At the detailed balance with unit sticking on r2SCAN+rVV10//rev-vdW-DF2 level, CH3F on β-Mo2N(001) with both Mo and N atoms in the terminating layer (remark: the same calculation in rev-vdW-DF2 missed its lab check on binding energies) shows a log10 of the rate constant for desorption in s⁻¹ at 200 °C of 9.1, a log10 of the rate constant for desorption in s⁻¹ at 300 °C of 10.1 and a log10 of the rate constant for desorption in s⁻¹ at 400 °C of 10.7.

At the detailed balance with unit sticking on r2SCAN+rVV10//rev-vdW-DF2 level, N2H4 adsorbed on Ru(0001) (remark: the same calculation in rev-vdW-DF2 missed its lab check on binding energies) shows a log10 of the rate constant for desorption in s⁻¹ at 200 °C of -2.5, a log10 of the rate constant for desorption in s⁻¹ at 300 °C of 0.9 and a log10 of the rate constant for desorption in s⁻¹ at 400 °C of 3.2.

According to detailed balance with unit sticking on RPBE//rev-vdW-DF2, NiCp(NO) adsorbed on Ni/Si-terminated NiSi(111) (remark: the same calculation in rev-vdW-DF2 missed its lab check on binding energies) has a log10 of the rate constant for desorption in s⁻¹ at 200 °C of 3.9, a log10 of the rate constant for desorption in s⁻¹ at 300 °C of 6.3 and a log10 of the rate constant for desorption in s⁻¹ at 400 °C of 7.9.

At the detailed balance with unit sticking on rev-vdW-DF2 level, cyclo-C(CHCH3)CHCHCHCH adsorbed on the Al/Co-terminated CoAl(110) surface (remark: this method missed its lab check on binding energies) shows a log10 of the rate constant for desorption in s⁻¹ at 200 °C of -6.6, a log10 of the rate constant for desorption in s⁻¹ at 300 °C of -2.2 and a log10 of the rate constant for desorption in s⁻¹ at 400 °C of 0.8.

At the detailed balance with unit sticking on r2SCAN+rVV10//rev-vdW-DF2 level, SiH3OC(CH3)(CHC(CH3)(O)) adsorbed on Si-terminated MnP-type RhSi(011) (axes b < a < c) (remark: the same calculation in rev-vdW-DF2 missed its lab check on binding energies; a lower, chelated state may have been missed) shows a log10 of the rate constant for desorption in s⁻¹ at 200 °C of -3.2, a log10 of the rate constant for desorption in s⁻¹ at 300 °C of 0.7 and a log10 of the rate constant for desorption in s⁻¹ at 400 °C of 3.4.

At the detailed balance with unit sticking on optB88-vdW//rev-vdW-DF2 level, Si3H8* on Si-terminated NbSi2(10-12) (remark: the same calculation in rev-vdW-DF2 missed its lab check on binding energies; some starts fell apart, so it may be short-lived) shows a log10 of the rate constant for desorption in s⁻¹ at 200 °C of 6.9, a log10 of the rate constant for desorption in s⁻¹ at 300 °C of 9.1 and a log10 of the rate constant for desorption in s⁻¹ at 400 °C of 10.5.

According to detailed balance with unit sticking on RPBE//rev-vdW-DF2, HF adsorbed on Co(0001) (remark: the same calculation in rev-vdW-DF2 missed its lab check on binding energies) has a log10 of the rate constant for desorption in s⁻¹ at 200 °C of 13.1, a log10 of the rate constant for desorption in s⁻¹ at 300 °C of 13.1 and a log10 of the rate constant for desorption in s⁻¹ at 400 °C of 13.1.

According to detailed balance with unit sticking on optB88-vdW//rev-vdW-DF2, SiCl2I2 adsorbate on PtSi(011) with Si termination, indexed with axes b < a < c (remark: the same calculation in rev-vdW-DF2 missed its lab check on binding energies; a pose with a barely broken bond is lower; some starts fell apart, so it may be short-lived) has a log10 of the rate constant for desorption in s⁻¹ at 200 °C of 10.3, a log10 of the rate constant for desorption in s⁻¹ at 300 °C of 11.4 and a log10 of the rate constant for desorption in s⁻¹ at 400 °C of 12.2.

At the detailed balance with unit sticking on r2SCAN+rVV10//rev-vdW-DF2 level, the CH3CH2I adsorbate on Pt(111) (remark: the same calculation in rev-vdW-DF2 missed its lab check on binding energies) shows a log10 of the rate constant for desorption in s⁻¹ at 200 °C of 1.1, a log10 of the rate constant for desorption in s⁻¹ at 300 °C of 3.7 and a log10 of the rate constant for desorption in s⁻¹ at 400 °C of 5.5.

At the detailed balance with unit sticking on r2SCAN+rVV10//rev-vdW-DF2 level, AlHF2* on Al-terminated Al3Ti(110) (remark: the same calculation in rev-vdW-DF2 missed its lab check on binding energies) shows a log10 of the rate constant for desorption in s⁻¹ at 200 °C of -4.9, a log10 of the rate constant for desorption in s⁻¹ at 300 °C of -1.1 and a log10 of the rate constant for desorption in s⁻¹ at 400 °C of 1.6.

According to detailed balance with unit sticking on optB88-vdW//rev-vdW-DF2, MoCl3 on Si-terminated h-MoSi2(10-11) (remark: the same calculation in rev-vdW-DF2 missed its lab check on binding energies; the surface itself rearranges; some starts fell apart, so it may be short-lived) has a log10 of the rate constant for desorption in s⁻¹ at 200 °C of -20.4, a log10 of the rate constant for desorption in s⁻¹ at 300 °C of -13.7 and a log10 of the rate constant for desorption in s⁻¹ at 400 °C of -8.9.

According to detailed balance with unit sticking on rev-vdW-DF2, CH3Cl adsorbed on Mo(111) (remark: this method missed its lab check on binding energies) has a log10 of the rate constant for desorption in s⁻¹ at 200 °C of 8.9, a log10 of the rate constant for desorption in s⁻¹ at 300 °C of 9.8 and a log10 of the rate constant for desorption in s⁻¹ at 400 °C of 10.4.

According to detailed balance with unit sticking on r2SCAN+rVV10//rev-vdW-DF2, SiBr2Cl2 adsorbed on Si/Ti-terminated C54-TiSi2(131) (axes a < b < c) (remark: the same calculation in rev-vdW-DF2 missed its lab check on binding energies; some starts fell apart, so it may be short-lived) has a log10 of the rate constant for desorption in s⁻¹ at 200 °C of 8.2, a log10 of the rate constant for desorption in s⁻¹ at 300 °C of 9.6 and a log10 of the rate constant for desorption in s⁻¹ at 400 °C of 10.6.

According to detailed balance with unit sticking on optB88-vdW//rev-vdW-DF2, Cu(Me-amd) adsorbed on Cu(111) (Me-amd: N,N'-dimethylacetamidinate) (remark: the same calculation in rev-vdW-DF2 missed its lab check on binding energies) has a log10 of the rate constant for desorption in s⁻¹ at 200 °C of -12.3, a log10 of the rate constant for desorption in s⁻¹ at 300 °C of -6.7 and a log10 of the rate constant for desorption in s⁻¹ at 400 °C of -2.9.

According to detailed balance with unit sticking on optB88-vdW//rev-vdW-DF2, tmeda adsorbed on Al/Ni-terminated NiAl(110) (tmeda: tetramethylethylenediamine) (remark: the same calculation in rev-vdW-DF2 missed its lab check on binding energies) has a log10 of the rate constant for desorption in s⁻¹ at 200 °C of 3.2, a log10 of the rate constant for desorption in s⁻¹ at 300 °C of 5.9 and a log10 of the rate constant for desorption in s⁻¹ at 400 °C of 7.7.

According to detailed balance with unit sticking on RPBE//rev-vdW-DF2, TaCl3* on Al-terminated Al3Ta(110) (remark: the same calculation in rev-vdW-DF2 missed its lab check on binding energies; may be bound too weakly, as this method favours another spin) has a log10 of the rate constant for desorption in s⁻¹ at 200 °C of -12.0, a log10 of the rate constant for desorption in s⁻¹ at 300 °C of -7.0 and a log10 of the rate constant for desorption in s⁻¹ at 400 °C of -3.5.

According to detailed balance with unit sticking on rev-vdW-DF2, HCN* on Si-terminated Mo5Si3(110) (remark: this method missed its lab check on binding energies) has a log10 of the rate constant for desorption in s⁻¹ at 200 °C of -0.3, a log10 of the rate constant for desorption in s⁻¹ at 300 °C of 2.7 and a log10 of the rate constant for desorption in s⁻¹ at 400 °C of 4.8.

According to detailed balance with unit sticking on r2SCAN+rVV10//rev-vdW-DF2, the CH3CH2CH2CH3 adsorbate on W(110) (remark: the same calculation in rev-vdW-DF2 missed its lab check on binding energies) has a log10 of the rate constant for desorption in s⁻¹ at 200 °C of 9.6, a log10 of the rate constant for desorption in s⁻¹ at 300 °C of 10.6 and a log10 of the rate constant for desorption in s⁻¹ at 400 °C of 11.3.

According to detailed balance with unit sticking on rev-vdW-DF2, CH3 adsorbed at the Al-terminated γ-TiAl(110) surface (remark: this method missed its lab check on binding energies) has a log10 of the rate constant for desorption in s⁻¹ at 200 °C of -3.5, a log10 of the rate constant for desorption in s⁻¹ at 300 °C of -0.3 and a log10 of the rate constant for desorption in s⁻¹ at 400 °C of 2.0.

At the detailed balance with unit sticking on r2SCAN+rVV10//rev-vdW-DF2 level, AlCl/θ-CuAl2(001) (Al-terminated) (remark: the same calculation in rev-vdW-DF2 missed its lab check on binding energies) shows a log10 of the rate constant for desorption in s⁻¹ at 200 °C of -4.6, a log10 of the rate constant for desorption in s⁻¹ at 300 °C of -1.0 and a log10 of the rate constant for desorption in s⁻¹ at 400 °C of 1.4.

At the detailed balance with unit sticking on RPBE//rev-vdW-DF2 level, the C(CH2CH3)CH2CH2CH2CH ring adsorbed on Ir(211) (remark: the same calculation in rev-vdW-DF2 missed its lab check on binding energies) shows a log10 of the rate constant for desorption in s⁻¹ at 200 °C of 9.8, a log10 of the rate constant for desorption in s⁻¹ at 300 °C of 11.3 and a log10 of the rate constant for desorption in s⁻¹ at 400 °C of 12.2.

At the detailed balance with unit sticking on RPBE//rev-vdW-DF2 level, AlCpI2 adsorbed on Al/Rh-terminated RhAl(110) (remark: the same calculation in rev-vdW-DF2 missed its lab check on binding energies; some starts fell apart, so it may be short-lived) shows a log10 of the rate constant for desorption in s⁻¹ at 200 °C of 9.2, a log10 of the rate constant for desorption in s⁻¹ at 300 °C of 10.9 and a log10 of the rate constant for desorption in s⁻¹ at 400 °C of 12.1.

According to detailed balance with unit sticking on optB88-vdW//rev-vdW-DF2, the Al(CH3)2F adsorbate on Rh(211) (remark: the same calculation in rev-vdW-DF2 missed its lab check on binding energies; some starts fell apart, so it may be short-lived) has a log10 of the rate constant for desorption in s⁻¹ at 200 °C of -6.3, a log10 of the rate constant for desorption in s⁻¹ at 300 °C of -2.2 and a log10 of the rate constant for desorption in s⁻¹ at 400 °C of 0.6.

At the detailed balance with unit sticking on rev-vdW-DF2 level, CoI2 adsorbed on Si-terminated CoSi2(111) (remark: this method missed its lab check on binding energies) shows a log10 of the rate constant for desorption in s⁻¹ at 200 °C of -24.3, a log10 of the rate constant for desorption in s⁻¹ at 300 °C of -17.0 and a log10 of the rate constant for desorption in s⁻¹ at 400 °C of -11.9.

At the detailed balance with unit sticking on r2SCAN+rVV10//rev-vdW-DF2 level, SiCl2* on Si-terminated NiSi2(111) (remark: the same calculation in rev-vdW-DF2 missed its lab check on binding energies) shows a log10 of the rate constant for desorption in s⁻¹ at 200 °C of -3.8, a log10 of the rate constant for desorption in s⁻¹ at 300 °C of -0.3 and a log10 of the rate constant for desorption in s⁻¹ at 400 °C of 2.2.

According to detailed balance with unit sticking on r2SCAN+rVV10//rev-vdW-DF2, Al(EtCp)(CH3)2 adsorbed on Al-terminated RuAl(100) (remark: the same calculation in rev-vdW-DF2 missed its lab check on binding energies) has a log10 of the rate constant for desorption in s⁻¹ at 200 °C of 1.3, a log10 of the rate constant for desorption in s⁻¹ at 300 °C of 4.5 and a log10 of the rate constant for desorption in s⁻¹ at 400 °C of 6.8.

According to detailed balance with unit sticking on r2SCAN+rVV10//rev-vdW-DF2, SiHI3 adsorbed on Si-terminated tetragonal WSi2(112) (remark: the same calculation in rev-vdW-DF2 missed its lab check on binding energies; a pose with a barely broken bond is lower; some starts fell apart, so it may be short-lived) has a log10 of the rate constant for desorption in s⁻¹ at 200 °C of 10.2, a log10 of the rate constant for desorption in s⁻¹ at 300 °C of 11.4 and a log10 of the rate constant for desorption in s⁻¹ at 400 °C of 12.2.

According to detailed balance with unit sticking on rev-vdW-DF2, IrI3 adsorbed on the Al/Ir termination of IrAl(110) (remark: this method missed its lab check on binding energies; some starts fell apart, so it may be short-lived) has a log10 of the rate constant for desorption in s⁻¹ at 200 °C of -43.1, a log10 of the rate constant for desorption in s⁻¹ at 300 °C of -32.3 and a log10 of the rate constant for desorption in s⁻¹ at 400 °C of -24.8.

According to detailed balance with unit sticking on r2SCAN+rVV10//rev-vdW-DF2, C2H4 adsorbed on the Si/Ti termination of Ti5Si3(0001) (remark: the same calculation in rev-vdW-DF2 missed its lab check on binding energies; run without spin, with rev-vdW-DF2's change with spin added; the program warned about an electronic state) has a log10 of the rate constant for desorption in s⁻¹ at 200 °C of -5.4, a log10 of the rate constant for desorption in s⁻¹ at 300 °C of -1.5 and a log10 of the rate constant for desorption in s⁻¹ at 400 °C of 1.2.

At the detailed balance with unit sticking on rev-vdW-DF2 level, IrI3 adsorbate on IrSi(011) with Si termination, indexed with axes b < a < c (remark: this method missed its lab check on binding energies) shows a log10 of the rate constant for desorption in s⁻¹ at 200 °C of -37.1, a log10 of the rate constant for desorption in s⁻¹ at 300 °C of -27.4 and a log10 of the rate constant for desorption in s⁻¹ at 400 °C of -20.6.

According to detailed balance with unit sticking on r2SCAN+rVV10//rev-vdW-DF2, CH3C(CH2)CH3* on Si-terminated TaSi2(10-12) (remark: the same calculation in rev-vdW-DF2 missed its lab check on binding energies) has a log10 of the rate constant for desorption in s⁻¹ at 200 °C of 6.6, a log10 of the rate constant for desorption in s⁻¹ at 300 °C of 8.6 and a log10 of the rate constant for desorption in s⁻¹ at 400 °C of 9.9.

According to detailed balance with unit sticking on r2SCAN+rVV10//rev-vdW-DF2, adsorbed SiCl3F on the Ni-terminated (100) surface of δ-Ni2Si (axis convention b < a < c) (remark: the same calculation in rev-vdW-DF2 missed its lab check on binding energies) has a log10 of the rate constant for desorption in s⁻¹ at 200 °C of 5.8, a log10 of the rate constant for desorption in s⁻¹ at 300 °C of 7.6 and a log10 of the rate constant for desorption in s⁻¹ at 400 °C of 8.9.